DFT results

Ag at the Σ7 (321)[-111] symmetric tilt grain boundary in fcc Rh, substituting for Rh, 3.7 solute atoms per nm²
functional: LAK + Landauer transport
remark: the same calculation in r2SCAN missed its lab check on pure metals' clean boundaries; the solute changed the boundary's structure; may not be converged
specific resistance added to the clean boundary's: -0.012 fΩ m²
specific resistance: 0.483 fΩ m²
mean electron reflection probability: 52.9 %
Landauer conductance per area: 1.096 ×10¹⁵ S/m²

S at the symmetric tilt GB in hcp Ru with boundary plane (10-13) and tilt axis [1-210], substituting for Ru, 2.25 solute atoms per nm²
functional: PBEsol + Landauer transport
remark: the same calculation in r2SCAN missed its lab check on pure metals' clean boundaries; the solute changed the boundary's structure; may not be converged
specific resistance added to the clean boundary's: 0.134 fΩ m²
specific resistance: 0.454 fΩ m²
mean electron reflection probability: 44.2 %
Landauer conductance per area: 0.9748 ×10¹⁵ S/m²

NiAl (CsCl structure) Σ3 (111)[1-10] STGB containing Zn substituted for Al, 3.52 solute atoms per nm²
functional: PBEsol + Landauer transport
remark: the same calculation in r2SCAN missed its lab check on pure metals' clean boundaries; the solute hardly binds there; the solute's site lies off the boundary plane; may not be converged
specific resistance added to the clean boundary's: 0.084 fΩ m²
specific resistance: 0.764 fΩ m²
mean electron reflection probability: 45.3 %
Landauer conductance per area: 0.5926 ×10¹⁵ S/m²

Ni impurity in the coherent twin boundary (Σ3 [1-10](111) symmetric tilt) of FCC Cu, substituting for Cu, 3.01 solute atoms per nm²
functional: PBEsol + Landauer transport
remark: the same calculation in r2SCAN missed its lab check on pure metals' clean boundaries; the solute hardly binds there; the solute's site lies off the boundary plane; may not be converged
specific resistance added to the clean boundary's: 0.068 fΩ m²
specific resistance: 0.0947 fΩ m²
mean electron reflection probability: 9.54 %
Landauer conductance per area: 1.008 ×10¹⁵ S/m²